First-principles data

r2SCAN run on GaN, aluminum dopant on a gallium site neighboring a gallium vacancy, charge -1, C1 symmetry, local vibrational mode: the 4th highest of 5, in a phonon gap finished: polar angle θ of the displacement relative to c (defect Al) = 42 deg